B4SbAsP2 (space group Pm) (+1.5% shear strain between [010] and [001]) was studied in AM05, where its calculated band gap equals 0.24 eV.

Within GW (G0W0@r2SCAN), CaK2I4 (space group C2/m, #12) (same cell size and shape as CaTl2I4) is found to have a calculated band gap of 6.18 eV.

IrSi (space group P21/c) (+1.2% biaxial strain in the (001) plane) was studied in r2SCAN+SOC, where its calculated band gap equals 0.00 eV.

Within LDA, HfMoSnS6 (space group Cm, #8) is found to have a calculated band gap of 0.00 eV.

PdPt3In4 (space group Im-3m, #229) (+1.5% strain applied along the [110] axis) was studied in HSE06, where its calculated band gap equals 0.00 eV.

MgScAu4Zn2 (space group R3m, #160) (ordered, space group R3m, 75% unlike pairs) was studied in v2-sregTM, where its calculated band gap equals 0.00 eV.

CoCu3 (space group Cmcm, #63) (++−− spin pattern) was studied in PBEsol+SOC, where its calculated band gap equals 0.00 eV.

SrPd2In (space group Pmmn, #59) was studied in r2SCAN, where its calculated band gap equals 0.00 eV.

Mn6Te5S (space group R3, #146) (-0.8% strain applied along the [11-20] axis) was studied in r2SCAN+rVV10, where its calculated band gap equals 0.87 eV.

Within r2SCAN+D4, C12H12Te4 (space group C2/m) (at 4.5 GPa) is found to have a calculated band gap of 0.26 eV.

Within HSE06, NaBa2Fe2N3 (space group C2/c, #15) is found to have a calculated band gap of 1.61 eV.

NiAgCu6 (space group Pmm2, #25) (biaxial ε∥ = -1%, (010) plane) was studied in HSE06, where its calculated band gap equals 0.00 eV.